{"compound": "initially bare Si(100), with buckled dimers (p(2×2)), then modified (added F: 8.5 per nm²)", "system": "recoil ejection of F from the surface, kick along the outward normal to the F atom, which has 1 F-Si bond to the surface and is outermost, 1.18 nm² cell at 0 K", "method": "DFT-r2SCAN", "remark": "on a coarse k-mesh that may miss the band edges", "theoretical band gap E_g of the slab prior to recoil [eV]": 1.46}
{"compound": "fluorinated monoclinic HfO2(-111) with 18.3 × 10¹⁴ F atoms/cm²", "system": "recoil ejection of F from the surface, kick along the outward normal to the F atom, which has 2 F-Hf bonds to the surface and lies 0.78 Å below the highest atom, 1.31 nm² cell at 0 K", "method": "DFT-r2SCAN", "remark": "on a coarse k-mesh that may miss the band edges", "theoretical band gap E_g of the slab prior to recoil [eV]": 5.45}